Relaxed structures from a DFT study of Re on Y's site in YAl3N4 (Cm)

They can include metastable forms and reference structures, such as a clean host or a free molecule. Learned potentials proposed many of the starting structures, and made any amorphous part.

A periodic cell (Al27N36ReY8, charge +2, net moment 2 μB), relaxed in HSE06 with forces of up to 0.11 eV/Å left:
72
Lattice="0 -9.8123 0 9.1326 0 5.0285 -8.6343 -4.9061 5.0669" pbc="T T T"
Y 0.023 -6.602 0.019
Y 0.023 -3.209 0.019
N 0.13 -8.459 1.228
N 0.13 -1.353 1.229
N 0.149 -4.906 1.287
Al 1.892 -8.235 2.073
Al 1.848 -4.904 2.067
Al 1.891 -1.574 2.073
Al -1.376 -11.391 2.437
Al -1.376 -8.236 2.436
Al -1.339 -4.907 2.397
N -1.187 -6.575 3.358
N 4.712 -4.907 3.422
N -1.187 -3.239 3.359
N -1.234 -9.813 3.456
N 4.76 -8.195 3.465
N 4.758 -1.62 3.465
N 1.298 -8.186 3.903
N 1.292 -4.903 3.929
N 1.297 -1.621 3.902
N -4.644 -9.809 3.972
N -4.645 -6.517 3.994
N -4.645 -3.289 3.994
Al 0.42 -6.548 4.406
Al 0.419 -3.26 4.407
Al -5.529 -11.446 4.486
Al 0.395 -9.81 4.459
Al -5.529 -8.173 4.486
Al 6.335 -8.111 4.507
Al 6.333 -4.904 4.455
Al 6.334 -1.697 4.507
Al -5.493 -4.903 4.57
Y 3.216 -8.165 5.043
Y -2.667 -6.535 5.032
Y 3.21 -4.906 5.038
Y -2.668 -3.278 5.032
Y 3.215 -1.648 5.043
Y -2.722 -9.813 5.073
N -2.57 -11.474 6.388
N 3.329 -9.813 6.37
N -2.571 -8.153 6.388
N 3.316 -6.521 6.422
N -2.505 -4.907 6.424
N 3.317 -3.291 6.422
N -5.857 -11.477 6.52
N 0.096 -9.81 6.494
N 6.011 -8.174 6.495
N -5.858 -8.143 6.52
N 0.12 -6.547 6.492
N 6.005 -4.904 6.495
N 0.121 -3.262 6.493
N 6.011 -1.635 6.493
N -5.748 -4.904 6.55
Al -0.864 -11.438 7.137
Al 5.027 -9.811 7.13
Al -0.864 -8.184 7.137
Al 5.039 -6.519 7.143
Al -0.78 -4.904 7.064
Al 5.04 -3.289 7.142
Al 1.832 -13.017 7.491
Al -4.035 -11.464 7.515
Al 1.855 -9.814 7.496
Al -4.036 -8.163 7.515
Al 1.832 -6.61 7.49
Al -3.995 -4.908 7.528
N 1.977 -11.435 8.498
N 1.976 -8.193 8.498
N 1.835 -4.906 8.658
N -1.394 -11.436 9.021
N -1.394 -8.182 9.02
N -1.224 -4.902 9.111
Re 0.47 -4.907 9.978

A periodic cell (Al27N36ReY8, charge +1, net moment 1 μB), relaxed in HSE06:
72
Lattice="0 -9.8123 0 9.1326 0 5.0285 -8.6343 -4.9061 5.0669" pbc="T T T"
Y 0.022 -6.677 0.03
Y 0.022 -3.126 0.032
N 0.142 -4.902 1.247
N 0.143 -8.5 1.287
N 0.145 -1.308 1.287
Al 1.826 -4.901 2.049
Al 1.851 -8.263 2.08
Al 1.852 -1.539 2.081
Al -1.334 -11.362 2.44
Al -1.335 -8.259 2.441
Al -1.32 -4.903 2.382
N -1.177 -6.573 3.353
N 4.71 -4.904 3.42
N -1.177 -3.235 3.354
N -1.26 -9.81 3.515
N 4.761 -8.195 3.462
N 4.761 -1.613 3.462
N 1.304 -8.185 3.94
N 1.289 -4.9 3.923
N 1.302 -1.614 3.94
N -4.654 -9.807 3.975
N -4.648 -6.514 3.989
N -4.648 -3.284 3.989
Al 0.42 -6.548 4.41
Al 0.421 -3.253 4.41
Al -5.541 -11.446 4.49
Al 0.387 -9.806 4.487
Al -5.539 -8.168 4.49
Al 6.347 -8.116 4.494
Al 6.343 -4.901 4.454
Al 6.347 -1.686 4.496
Al -5.5 -4.9 4.573
Y 3.229 -8.17 5.049
Y -2.666 -6.538 5.012
Y 3.207 -4.902 5.034
Y -2.667 -3.271 5.013
Y 3.227 -1.637 5.048
Y -2.751 -9.805 5.1
N -2.576 -11.482 6.394
N 3.329 -9.81 6.382
N -2.576 -8.136 6.396
N 3.317 -6.518 6.418
N -2.519 -4.904 6.392
N 3.317 -3.287 6.418
N -5.863 -11.48 6.525
N 0.088 -9.807 6.515
N 6.018 -8.176 6.494
N -5.863 -8.134 6.524
N 0.111 -6.543 6.482
N 6.005 -4.901 6.496
N 0.113 -3.259 6.482
N 6.018 -1.626 6.495
N -5.731 -4.9 6.555
Al -0.797 -4.901 7.041
Al -0.87 -11.436 7.147
Al 5.035 -9.807 7.133
Al -0.869 -8.18 7.148
Al 5.043 -6.52 7.137
Al 5.044 -3.283 7.136
Al 1.828 -13.016 7.497
Al -4.048 -11.469 7.516
Al 1.852 -9.81 7.514
Al -4.049 -8.151 7.517
Al 1.828 -6.606 7.497
Al -3.997 -4.904 7.517
N 1.978 -11.433 8.496
N 1.978 -8.189 8.498
N 1.845 -4.904 8.609
N -1.402 -11.431 9.021
N -1.402 -8.182 9.021
N -1.267 -4.9 9.052
Re 0.44 -4.904 9.869

A periodic cell (Al27N36ReY8), relaxed in HSE06:
72
Lattice="0 -9.8123 0 9.1326 0 5.0285 -8.6343 -4.9061 5.0669" pbc="T T T"
Y 0.013 -6.721 0.031
Y 0.013 -3.087 0.031
N 0.132 -4.905 1.224
N 0.149 -8.485 1.348
N 0.145 -1.327 1.35
Al 1.811 -4.904 2.035
Al 1.844 -8.266 2.088
Al 1.842 -1.543 2.088
Al -1.335 -8.258 2.448
Al -1.313 -4.907 2.379
Al -1.336 -11.368 2.45
N 4.754 -8.199 3.448
N -1.186 -6.567 3.364
N 4.71 -4.908 3.417
N -1.188 -3.247 3.366
N 4.753 -1.617 3.448
N -1.272 -9.812 3.534
N 1.279 -4.904 3.915
N -4.665 -9.809 3.971
N 1.31 -8.189 3.963
N -4.665 -6.517 3.975
N -4.666 -3.289 3.975
N 1.307 -1.62 3.962
Al 0.413 -6.553 4.422
Al 6.35 -4.905 4.446
Al 0.412 -3.256 4.423
Al -5.554 -11.451 4.481
Al 0.385 -9.81 4.494
Al -5.555 -8.168 4.481
Al 6.38 -8.157 4.452
Al -5.556 -4.904 4.543
Al 6.379 -1.653 4.452
Y 3.24 -8.174 5.049
Y -2.686 -6.546 5.002
Y 3.197 -4.905 5.02
Y -2.689 -3.267 5.003
Y 3.238 -1.636 5.048
Y -2.767 -9.813 5.104
N -2.58 -11.486 6.392
N 3.329 -9.812 6.387
N -2.581 -8.14 6.392
N 3.317 -6.519 6.402
N -2.538 -4.907 6.361
N 3.317 -3.291 6.401
N -5.86 -11.478 6.519
N 0.084 -9.81 6.515
N 6.016 -8.184 6.489
N -5.86 -8.142 6.52
N 0.099 -6.547 6.463
N -5.74 -4.905 6.546
N 6.005 -4.904 6.492
N 0.101 -3.263 6.465
N 6.016 -1.625 6.489
Al -0.87 -11.444 7.14
Al 5.039 -9.811 7.13
Al -0.871 -8.179 7.14
Al 5.04 -6.524 7.123
Al -0.82 -4.905 7.051
Al 5.04 -3.283 7.123
Al 1.823 -13.042 7.497
Al -4.052 -11.474 7.514
Al 1.845 -9.813 7.515
Al -4.052 -8.154 7.515
Al 1.822 -6.583 7.497
Al -4.005 -4.908 7.501
N 1.969 -11.44 8.488
N 1.969 -8.186 8.487
N 1.819 -4.905 8.548
N -1.406 -11.435 9.009
N -1.406 -8.186 9.009
N -1.309 -4.905 8.974
Re 0.417 -4.908 9.9

A periodic cell (Al27N36ReY8, charge -1, net moment 3 μB), relaxed in HSE06:
72
Lattice="0 -9.8123 0 9.1326 0 5.0285 -8.6343 -4.9061 5.0669" pbc="T T T"
N 0.129 -4.906 1.228
N 0.138 -8.424 1.271
N 0.124 -1.388 1.27
Al 1.805 -4.905 2.03
Al 1.816 -8.255 2.054
Al 1.81 -1.553 2.052
Al -1.312 -8.244 2.411
Al -1.318 -4.906 2.371
Al -1.318 -1.57 2.413
N -1.192 -6.561 3.361
N 4.676 -4.911 3.429
N -1.192 -3.252 3.364
N -1.249 -9.811 3.491
N 4.72 -8.184 3.459
N 4.718 -1.637 3.458
N 1.29 -8.19 3.936
N 1.289 -4.905 3.916
N 1.286 -1.62 3.933
N -4.642 -9.807 3.965
N 7.188 -9.816 4.008
N -4.602 -6.53 4.001
N -4.601 -3.271 4
Al 0.405 -6.547 4.415
Al 0.405 -3.263 4.414
Al -5.525 -11.449 4.484
Al 0.384 -9.81 4.473
Al -5.527 -8.168 4.485
Al 6.332 -8.152 4.489
Al 6.316 -4.907 4.451
Al 6.33 -1.663 4.489
Al -5.484 -4.901 4.56
Y -2.639 -6.537 5.04
Y -2.639 -3.283 5.043
Y 3.201 -1.646 5.048
Y -2.741 -9.814 5.075
Y 3.204 -8.156 5.053
Y 3.193 -4.903 5.062
N -2.589 -11.467 6.396
N 3.345 -9.809 6.364
N -2.592 -8.164 6.396
N 3.316 -6.527 6.426
N -2.533 -4.91 6.416
N 3.318 -3.274 6.421
N -5.853 -11.472 6.513
N 0.088 -9.812 6.515
N 6.008 -8.172 6.506
N -5.857 -8.149 6.513
N 0.084 -6.554 6.452
N 5.995 -4.903 6.492
N 0.088 -3.258 6.456
N 6.008 -1.637 6.507
N -5.746 -4.906 6.554
Al -0.878 -11.449 7.144
Al 5.047 -9.809 7.121
Al -0.88 -8.177 7.143
Al 5.043 -6.531 7.144
Al 5.043 -3.272 7.143
Al -0.815 -4.908 7.177
Al 1.809 -13.066 7.549
Al -4.07 -11.467 7.514
Al 1.877 -9.811 7.508
Al -4.071 -8.165 7.515
Al -4.018 -4.91 7.527
Al 1.805 -6.553 7.555
N 2.013 -11.423 8.478
N 2.013 -8.2 8.478
N 2.027 -4.895 8.548
N -1.444 -11.431 9.009
N -1.445 -8.193 9.008
Re 0.447 -4.912 9.727
Y 0.506 -11.607 10.068
Y 0.504 -8.017 10.067

A periodic cell (Al27N36ReY8, charge -2), relaxed in HSE06:
72
Lattice="0 -9.8123 0 9.1326 0 5.0285 -8.6343 -4.9061 5.0669" pbc="T T T"
N 0.13 -4.907 1.2
N 0.153 -8.474 1.302
N 0.152 -1.339 1.304
N 3 -9.812 1.737
Al 1.797 -4.905 2.036
Al 1.843 -8.279 2.072
Al 1.842 -1.529 2.076
Al -1.321 -11.354 2.403
Al -1.32 -8.268 2.403
Al -1.322 -4.906 2.353
N -1.198 -6.563 3.331
N -1.195 -3.245 3.33
N -1.256 -9.811 3.518
N 4.782 -8.143 3.494
N 4.682 -4.909 3.47
N 4.778 -1.676 3.494
N -4.688 -9.807 3.947
N 1.297 -8.188 3.948
N 1.278 -4.903 3.928
N 7.232 -9.813 4.001
N -4.599 -6.511 4.039
N -4.592 -3.289 4.038
N 1.298 -1.618 3.951
Al 0.387 -6.571 4.401
Al 0.388 -3.236 4.401
Al -5.543 -11.481 4.463
Al 0.382 -9.81 4.487
Al 6.399 -8.197 4.496
Al -5.545 -8.138 4.464
Al 6.348 -4.905 4.476
Al 6.397 -1.615 4.497
Al -5.564 -4.9 4.791
Y 3.234 -8.153 5.023
Y 3.234 -1.656 5.028
Y -8.569 -11.653 5.057
Y -2.792 -9.816 5.053
Y -8.572 -7.972 5.063
Y -2.609 -6.535 5.067
Y 3.182 -4.905 5.091
Y -2.604 -3.282 5.07
N 3.336 -9.809 6.33
N 0.005 -12.964 6.365
N -2.624 -11.436 6.403
N -2.625 -8.194 6.402
N 0.005 -6.663 6.364
N 3.307 -6.542 6.445
N -2.482 -4.911 6.428
N 3.306 -3.27 6.448
N -5.868 -11.47 6.523
N 0.073 -9.812 6.505
N -5.87 -8.151 6.522
N 6.003 -8.176 6.53
N 5.983 -4.903 6.499
N 6 -1.629 6.53
Al -0.908 -11.413 7.133
Al 5.031 -9.808 7.115
Al -0.909 -8.211 7.132
Al 5.037 -6.529 7.185
Al -0.729 -4.906 7.236
Al 5.037 -3.276 7.186
Al 1.718 -12.969 7.424
Al 1.718 -6.658 7.417
Al -4.072 -11.457 7.536
Al 1.855 -9.81 7.471
Al -4.074 -8.172 7.536
Al -3.897 -4.909 7.627
N 1.26 -4.909 7.959
N 1.993 -11.402 8.434
N 1.989 -8.22 8.437
N -1.389 -11.434 9.025
N -1.389 -8.188 9.025
Re 0.993 -4.904 9.748

A periodic cell (Al27N36ReY8, charge -3, net moment 1 μB), relaxed in HSE06 with forces of up to 0.19 eV/Å left:
72
Lattice="0 -9.8123 0 9.1326 0 5.0285 -8.6343 -4.9061 5.0669" pbc="T T T"
N 0.136 -4.906 1.2
N 0.132 -8.437 1.329
N 0.131 -1.377 1.335
N 3.018 -9.811 1.756
Al 1.83 -8.295 2.047
Al 1.8 -4.905 2.036
Al 1.83 -1.513 2.053
Al -1.335 -11.363 2.411
Al -1.333 -8.26 2.407
Al -1.318 -4.906 2.351
N -1.207 -6.556 3.335
N -1.206 -3.255 3.336
N -1.267 -9.811 3.525
N 4.794 -8.14 3.504
N 4.679 -4.909 3.485
N 4.791 -1.68 3.505
N 1.301 -11.424 3.945
N -4.694 -9.807 3.939
N 1.304 -8.195 3.941
N 1.276 -4.904 3.926
N 7.249 -9.814 4.027
N -4.568 -6.522 4.038
N -4.56 -3.276 4.036
Al 0.384 -6.585 4.393
Al 0.383 -3.223 4.395
Al -5.541 -11.492 4.453
Al 0.382 -9.809 4.481
Al 6.412 -8.199 4.505
Al -5.541 -8.125 4.453
Al 6.356 -4.905 4.48
Al 6.41 -1.613 4.507
Al -5.611 -4.899 4.785
Y 3.232 -8.147 5.021
Y 3.23 -1.661 5.024
Y -8.55 -11.659 5.053
Y -2.808 -9.815 5.051
Y -8.553 -7.964 5.059
Y -2.59 -6.536 5.09
Y 3.171 -4.904 5.106
Y -2.586 -3.283 5.094
N -0.008 -12.915 6.321
N 3.337 -9.809 6.318
N -0.009 -6.711 6.319
N -2.629 -11.424 6.413
N -2.631 -8.206 6.412
N 3.317 -6.543 6.448
N -5.859 -11.466 6.521
N 0.076 -9.812 6.504
N -5.862 -8.154 6.52
N 5.998 -8.177 6.533
N -2.464 -4.912 6.455
N 5.99 -4.904 6.497
N 3.316 -3.267 6.45
N 5.996 -1.628 6.534
Al -0.902 -11.404 7.126
Al 5.027 -9.808 7.112
Al -0.904 -8.221 7.125
Al 5.044 -6.531 7.191
Al -0.694 -4.907 7.243
Al 5.045 -3.274 7.191
Al 1.715 -12.999 7.432
Al 1.713 -6.627 7.424
Al -4.074 -11.455 7.543
Al 1.857 -9.809 7.465
Al -4.077 -8.174 7.543
Al -3.889 -4.91 7.638
N 1.137 -4.907 7.874
N 2.001 -11.403 8.416
N 1.998 -8.217 8.42
N -1.382 -11.433 9.026
N -1.381 -8.189 9.027
Re 0.978 -4.913 9.766

A periodic cell (Al27N36ReY8, charge -4), relaxed in HSE06:
72
Lattice="0 -9.8123 0 9.1326 0 5.0285 -8.6343 -4.9061 5.0669" pbc="T T T"
N 0.15 -4.907 1.248
N -0.023 -8.362 1.386
N -0.018 -1.448 1.387
Al 1.748 -8.467 2.001
Al 1.842 -4.905 2.043
Al 1.75 -1.347 2.007
Al -1.346 -4.905 2.364
Al -1.408 -11.386 2.494
Al -1.41 -8.233 2.495
N 2.955 -9.813 2.661
Al 4.8 -9.814 2.709
N -1.283 -6.502 3.41
N 4.791 -4.908 3.418
N -1.282 -3.304 3.408
N 4.973 -8.096 3.541
N 4.972 -1.721 3.542
N -1.377 -9.811 3.581
N -4.712 -9.807 3.888
N -4.613 -6.524 3.867
N 1.279 -4.904 3.934
N -4.612 -3.281 3.866
N 1.094 -11.457 3.996
N 1.093 -8.164 3.994
Al -5.684 -4.904 4.242
Al -5.552 -11.499 4.399
Al -5.551 -8.121 4.398
Al 0.333 -6.537 4.442
Al 0.333 -3.272 4.442
Al 0.285 -9.81 4.521
Al 6.44 -4.906 4.46
Al 6.534 -8.191 4.565
Al 6.533 -1.621 4.565
Y 3.152 -8.234 4.763
Y 3.154 -1.573 4.766
Re -7.975 -4.901 5.011
Y 3.24 -4.905 5.001
Y -8.47 -11.652 5.091
Y -2.877 -9.814 5.108
Y -8.469 -7.974 5.094
Y -2.73 -6.51 5.062
Y -2.731 -3.307 5.061
N 3.329 -9.81 6.213
N 3.336 -6.62 6.245
N 3.335 -3.192 6.244
N -2.542 -11.471 6.384
N -2.542 -8.158 6.386
N 5.991 -4.904 6.426
N -5.796 -11.469 6.506
N 0.077 -9.812 6.531
N -5.798 -8.151 6.507
N 6.012 -8.195 6.532
N 0.051 -6.562 6.456
N -2.525 -4.909 6.455
N 0.051 -3.251 6.458
N 6.011 -1.61 6.532
Al 5.031 -6.582 7.039
Al 5.03 -3.225 7.038
Al 4.995 -9.808 7.052
Al -0.838 -11.444 7.154
Al -0.838 -8.181 7.155
Al -0.767 -4.906 7.232
Al 1.889 -9.811 7.404
Al 1.824 -6.604 7.357
Al 1.823 -3.209 7.359
Al -3.971 -11.475 7.547
Al -3.973 -8.152 7.547
N 1.896 -4.907 8.136
N 2.018 -11.421 8.361
N 2.015 -8.203 8.363
N -1.279 -11.425 9.042
N -1.278 -8.199 9.045
N -1.2 -4.907 9.095

A periodic cell (Al27N36ReY8, net moment 2 μB), relaxed in HSE06:
72
Lattice="0 -9.8123 0 9.1326 0 5.0285 -8.6343 -4.9061 5.0669" pbc="T T T"
Y 0.023 -6.711 0.031
Y 0.022 -3.099 0.033
N 0.141 -4.906 1.23
N 0.153 -8.471 1.356
N 0.161 -1.341 1.357
Al 1.821 -4.905 2.044
Al 1.855 -8.263 2.099
Al 1.859 -1.547 2.1
Al -1.308 -4.907 2.384
Al -1.328 -11.365 2.451
Al -1.332 -8.26 2.452
N -1.179 -6.568 3.363
N 4.711 -4.907 3.427
N -1.177 -3.244 3.363
N 4.764 -1.612 3.449
N -1.256 -9.814 3.537
N 4.764 -8.201 3.45
N 1.286 -4.905 3.92
N 1.321 -11.432 3.971
N -4.655 -9.809 3.976
N 1.321 -8.189 3.97
N -4.649 -6.521 3.979
N -4.648 -3.286 3.979
Al 0.418 -6.554 4.427
Al 0.419 -3.255 4.427
Al -5.543 -11.453 4.48
Al 0.398 -9.811 4.503
Al -5.544 -8.168 4.481
Al 6.377 -8.16 4.462
Al -5.544 -4.904 4.534
Al 6.351 -4.904 4.454
Al 6.379 -1.646 4.461
Y -2.674 -6.546 5.009
Y 3.202 -4.907 5.036
Y -2.673 -3.267 5.007
Y -2.756 -9.813 5.107
Y 3.249 -8.176 5.056
Y 3.251 -1.636 5.055
N -2.575 -11.483 6.399
N 3.339 -9.813 6.392
N -2.575 -8.144 6.399
N 3.325 -6.526 6.41
N -2.534 -4.906 6.357
N 3.326 -3.287 6.409
N -5.855 -11.479 6.526
N 0.09 -9.811 6.523
N 6.023 -8.185 6.495
N -5.853 -8.142 6.527
N 0.098 -6.549 6.464
N -5.736 -4.904 6.549
N 6.012 -4.904 6.496
N 0.101 -3.26 6.464
N 6.025 -1.623 6.492
Al -0.865 -11.446 7.146
Al 5.047 -9.811 7.135
Al -0.865 -8.177 7.146
Al 5.048 -6.527 7.13
Al -0.814 -4.903 7.068
Al 5.048 -3.282 7.129
Al 1.817 -13.056 7.497
Al -4.046 -11.472 7.519
Al 1.854 -9.814 7.518
Al -4.045 -8.155 7.52
Al 1.817 -6.572 7.497
Al -3.997 -4.906 7.498
N 1.979 -11.444 8.489
N 1.977 -8.184 8.489
N 1.845 -4.908 8.53
N -1.401 -11.436 9.019
N -1.402 -8.183 9.019
N -1.282 -4.9 8.958
Re 0.448 -4.907 9.936

A periodic cell (Al27N36ReY8, charge -1, net moment 1 μB), relaxed in HSE06:
72
Lattice="0 -9.8123 0 9.1326 0 5.0285 -8.6343 -4.9061 5.0669" pbc="T T T"
Y 0.006 -6.758 0.034
Y 0.006 -3.05 0.035
N 0.129 -4.905 1.205
N 0.175 -8.466 1.409
N 0.174 -1.346 1.413
Al 1.804 -4.904 2.026
Al 1.862 -8.27 2.108
Al 1.862 -1.54 2.107
Al -1.303 -4.907 2.378
Al -1.332 -11.363 2.452
Al -1.331 -8.263 2.45
N 4.764 -8.2 3.44
N -1.185 -6.565 3.365
N 4.709 -4.909 3.423
N -1.187 -3.249 3.368
N 4.765 -1.616 3.44
N -1.266 -9.813 3.553
N 1.274 -4.905 3.907
N 1.332 -11.433 3.992
N -4.672 -9.808 3.976
N 1.334 -8.189 3.992
N -4.678 -6.517 3.971
N -4.678 -3.288 3.972
Al 6.417 -8.188 4.43
Al 0.413 -6.559 4.428
Al 6.354 -4.905 4.446
Al 0.413 -3.25 4.428
Al 6.419 -1.622 4.431
Al -5.564 -11.455 4.476
Al 0.399 -9.811 4.505
Al -5.565 -8.164 4.476
Al -5.615 -4.903 4.523
Y -2.699 -6.55 4.988
Y 3.188 -4.905 5.021
Y -2.7 -3.262 4.989
Y -2.773 -9.814 5.108
Y 3.267 -8.172 5.058
Y 3.268 -1.637 5.057
N -2.545 -4.907 6.314
N -2.58 -11.485 6.391
N 3.33 -9.811 6.4
N -2.581 -8.142 6.39
N 0.09 -6.554 6.44
N 3.318 -6.518 6.399
N 0.092 -3.255 6.441
N 3.318 -3.291 6.397
N -5.852 -11.475 6.522
N 0.084 -9.81 6.52
N 6.012 -8.187 6.502
N -5.851 -8.146 6.523
N 6.007 -4.904 6.496
N 6.012 -1.622 6.502
N -5.724 -4.905 6.555
Al -0.822 -4.905 7.041
Al -0.868 -11.447 7.137
Al 5.04 -9.81 7.138
Al -0.869 -8.175 7.137
Al 5.035 -6.525 7.124
Al 5.035 -3.283 7.124
Al -4.046 -11.475 7.518
Al 1.839 -9.813 7.523
Al -4.045 -8.154 7.52
Al 1.804 -6.55 7.497
Al -3.984 -4.908 7.489
Al 1.804 -3.261 7.496
N 1.961 -11.449 8.484
N 1.959 -8.176 8.484
N 1.799 -4.904 8.499
N -1.342 -4.904 8.865
N -1.408 -11.43 9.002
N -1.409 -8.192 9.002
Re 0.347 -4.91 9.973

A periodic cell (Al27N36ReY8, charge +1, net moment 3 μB), relaxed in HSE06:
72
Lattice="0 -9.8123 0 9.1326 0 5.0285 -8.6343 -4.9061 5.0669" pbc="T T T"
Y 0.021 -6.633 0.021
Y 0.021 -3.172 0.022
N 0.138 -8.428 1.316
N 0.144 -4.903 1.265
N 0.137 -1.377 1.316
Al 1.882 -8.231 2.092
Al 1.837 -4.902 2.062
Al 1.882 -1.571 2.092
Al -1.37 -11.382 2.449
Al -1.37 -8.237 2.449
Al -1.331 -4.904 2.398
N -1.191 -6.565 3.367
N 4.712 -4.904 3.425
N -1.19 -3.241 3.367
N -1.241 -9.81 3.491
N 4.764 -8.199 3.454
N 4.764 -1.61 3.453
N 1.311 -8.185 3.937
N 1.283 -4.9 3.925
N 1.311 -1.616 3.937
N -4.652 -9.805 3.971
N -4.655 -6.514 3.982
N -4.655 -3.286 3.981
Al 0.414 -6.548 4.423
Al 0.413 -3.253 4.424
Al -5.538 -11.448 4.476
Al 0.397 -9.807 4.482
Al -5.539 -8.165 4.476
Al 6.367 -8.152 4.475
Al -5.548 -4.9 4.53
Al 6.339 -4.901 4.456
Al 6.367 -1.65 4.474
Y -2.681 -6.536 5.023
Y 3.203 -4.903 5.034
Y -2.68 -3.269 5.022
Y -2.738 -9.812 5.085
Y 3.236 -8.162 5.05
Y 3.237 -1.641 5.05
N -2.574 -11.472 6.393
N 3.331 -9.809 6.381
N -2.573 -8.149 6.392
N 3.318 -6.519 6.413
N -2.523 -4.903 6.389
N 3.318 -3.286 6.413
N -5.855 -11.472 6.524
N 0.092 -9.807 6.507
N 6.015 -8.178 6.491
N -5.856 -8.142 6.524
N 0.103 -6.549 6.47
N -5.757 -4.901 6.546
N 6.008 -4.901 6.495
N 0.104 -3.254 6.47
N 6.015 -1.624 6.489
Al -0.863 -11.441 7.136
Al 5.035 -9.807 7.13
Al -0.863 -8.175 7.136
Al 5.04 -6.52 7.132
Al -0.798 -4.901 7.082
Al 5.039 -3.281 7.132
Al 1.816 -13.053 7.49
Al -4.037 -11.465 7.519
Al 1.852 -9.811 7.503
Al -4.036 -8.157 7.519
Al 1.816 -6.567 7.49
Al -4 -4.904 7.505
N 1.97 -11.442 8.491
N 1.969 -8.179 8.491
N 1.815 -4.903 8.564
N -1.396 -11.436 9.018
N -1.395 -8.177 9.019
N -1.216 -4.9 9.009
Re 0.484 -4.903 10.056

A periodic cell (Al27N36ReY8, charge +4), relaxed in DD-RSH-CAM:
72
Lattice="0 -9.8123 0 9.1326 0 5.0285 -8.6343 -4.9061 5.0669" pbc="T T T"
N 0.1 -8.459 1.142
N 0.1 -1.352 1.143
N 0.14 -4.907 1.302
Al 1.999 -8.208 2.086
Al 1.846 -4.905 2.069
Al 1.999 -1.6 2.086
Al -1.453 -11.413 2.446
Al -1.454 -8.209 2.447
Al -1.362 -4.906 2.395
N -1.214 -9.811 3.383
N -1.206 -6.58 3.353
N 4.709 -4.907 3.432
N -1.203 -3.23 3.352
N 4.77 -8.184 3.478
N 4.768 -1.629 3.478
N 1.299 -8.185 3.846
N 1.3 -1.622 3.846
N 1.282 -4.904 3.918
N -4.628 -9.809 3.967
N -4.657 -6.509 4.007
N -4.654 -3.298 4.008
N 7.511 -9.808 4.163
Al 0.403 -9.811 4.409
Al 0.418 -6.55 4.355
Al 0.418 -3.258 4.355
Al -5.518 -11.44 4.479
Al -5.519 -8.181 4.479
Al 6.316 -4.905 4.464
Al 6.294 -8.028 4.554
Al -5.465 -4.903 4.609
Al 6.293 -1.782 4.554
Y 3.204 -8.162 5.042
Y -2.676 -6.527 5.049
Y 3.194 -4.907 5.042
Y -2.674 -3.287 5.048
Y 3.203 -1.653 5.044
Y -8.607 -11.462 5.066
Y -2.693 -9.814 5.051
Y -8.607 -8.161 5.068
N -2.567 -11.466 6.377
N 3.32 -9.813 6.354
N -2.567 -8.161 6.377
N 3.299 -6.52 6.431
N 3.299 -3.296 6.432
N -5.853 -11.47 6.51
N 0.096 -9.812 6.468
N -5.854 -8.151 6.511
N 5.989 -8.159 6.497
N 0.136 -6.556 6.5
N -2.463 -4.907 6.461
N 5.987 -4.905 6.502
N 0.136 -3.255 6.499
N 5.988 -1.65 6.496
N -5.723 -4.904 6.57
Al -0.722 -4.905 6.997
Al -0.872 -11.43 7.128
Al 5 -9.811 7.128
Al -0.872 -8.194 7.128
Al 5.01 -6.498 7.161
Al 5.01 -3.311 7.161
Al 1.821 -12.953 7.464
Al -4.011 -11.445 7.517
Al 1.853 -9.813 7.474
Al -4.012 -8.18 7.517
Al 1.821 -6.675 7.461
Al -3.944 -4.907 7.563
N 1.978 -11.416 8.499
N 1.976 -8.21 8.5
N 1.796 -4.9 8.815
N -1.39 -11.423 9.024
N -1.39 -8.197 9.025
Re 0.471 -4.905 10.075

A periodic cell (Al27N36ReY8, charge +3, net moment 1 μB), relaxed in DD-RSH-CAM:
72
Lattice="0 -9.8123 0 9.1326 0 5.0285 -8.6343 -4.9061 5.0669" pbc="T T T"
N 0.117 -8.448 1.188
N 0.117 -1.367 1.19
N 0.141 -4.909 1.301
Al 1.949 -8.214 2.075
Al 1.845 -4.907 2.073
Al 1.949 -1.6 2.076
Al -1.427 -11.412 2.439
Al -1.427 -8.216 2.439
Al -1.355 -4.909 2.403
N -1.217 -9.814 3.403
N -1.202 -6.579 3.363
N 4.712 -4.909 3.432
N -1.2 -3.237 3.363
N 4.766 -8.192 3.474
N 4.765 -1.627 3.473
N 1.297 -8.187 3.867
N 1.284 -4.907 3.926
N 1.298 -1.627 3.869
N -4.632 -9.813 3.97
N -4.656 -6.515 4.003
N -4.655 -3.298 4.003
N 7.46 -9.812 4.124
Al 0.402 -9.814 4.425
Al 0.415 -6.551 4.383
Al 0.415 -3.263 4.385
Al -5.523 -11.445 4.481
Al -5.524 -8.182 4.482
Al 6.327 -8.088 4.524
Al 6.322 -4.907 4.461
Al 6.326 -1.727 4.524
Al -5.492 -4.907 4.583
Y 3.209 -8.163 5.045
Y -2.677 -6.53 5.048
Y 3.2 -4.909 5.044
Y -2.677 -3.29 5.048
Y 3.209 -1.656 5.046
Y -8.611 -11.477 5.073
Y -2.699 -9.816 5.055
Y -8.61 -8.151 5.075
N -2.568 -11.47 6.38
N 3.323 -9.816 6.361
N -2.568 -8.164 6.381
N 3.303 -6.522 6.43
N 3.303 -3.297 6.431
N -5.853 -11.472 6.517
N 0.095 -9.815 6.478
N -5.854 -8.155 6.517
N 5.995 -8.167 6.498
N 0.127 -6.554 6.505
N -2.482 -4.91 6.453
N 5.994 -4.907 6.503
N 0.127 -3.263 6.504
N 5.994 -1.648 6.497
N -5.747 -4.907 6.557
Al -0.868 -11.439 7.132
Al 5.01 -9.814 7.128
Al -0.867 -8.191 7.132
Al -0.751 -4.908 7.053
Al 5.019 -6.512 7.152
Al 5.019 -3.304 7.152
Al 1.827 -13.002 7.493
Al -4.015 -11.455 7.52
Al 1.855 -9.816 7.483
Al -4.016 -8.176 7.52
Al 1.827 -6.63 7.493
Al -3.97 -4.909 7.55
N 1.976 -11.427 8.502
N 1.975 -8.205 8.502
N 1.793 -4.909 8.72
N -1.391 -11.432 9.023
N -1.39 -8.194 9.023
Re 0.482 -4.909 10.077
